First-principles data

Cd in hcp Ti at the symmetric tilt grain boundary with boundary plane (112̄1) and rotation axis [11̄00], one segregated atom for every 0.74 nm² of boundary | r2SCAN (remark: not checked against measurements; the host has moments that may be an artifact) | free-surface segregation energy from a substitutional site in bulk Ti (negative if bound) (solute left where the cleavage finds it): -1.15 eV